Computed values

Q: What does DFT-PBEsol give for orthorhombic Ni6Pd2FeMn3 in Pmm2?
A: The density ρ is 9.247 g/cm³, the ⟨dNN⟩ is 2.521 Å, the unit-cell parameter a is 3.520 Å, the lattice parameter b is 5.148 Å, the lattice constant c is 7.785 Å and the average Pd-site bond length (12 nearest neighbors) is 2.561 Å.